Simulation summary

Cd-substituted wurtzite ZnO (8.33% cation-site substitution), film orientation (0001), -3% biaxial strain, Zn44Cd4O48 simulation cell, one quasi-random structure
functional: r2SCAN+rVV10
remark: this method missed its lab check
ε∞,⊥: 4.57
optical dielectric constant along the c-axis: 4.81

sodium- and boron-codoped wurtzite ZnO, with 16.7% and 16.7% of cation sites occupied, respectively, σ = 0, single SQS configuration, Zn32Na8B8O48
functional: r2SCAN meta-GGA
remark: the same calculation in r2SCAN+rVV10 missed its lab check
ε∞,⊥: 3.60
optical dielectric constant along the c-axis: 3.69